Simulation summary

Bi2Ca3H3SbZn3 (R3)
functional: LAK
remark: doubtful: it includes the strain energy of another functional's geometry
energy of mixing from CaZnSbH and CaZnBiH in the P3m1 structure: 0.809 meV/atom